Simulation summary

Ni2AlP [P21/c, #14] | r2SCAN | modulus of rigidity: 76.7 GPa | elastic modulus: 199 GPa | Poisson's ratio: 0.30 | crystal density: 5.97 g/cm3 | bulk modulus: 162 GPa | universal anisotropy index A^U: 1.2
B11 TiAg [P4/nmm] | r2SCAN | modulus of rigidity: 47.0 GPa | elastic modulus: 124 GPa | Poisson's ratio: 0.32 | crystal density: 7.55 g/cm3 | bulk modulus: 115 GPa | universal anisotropy index A^U: 0.97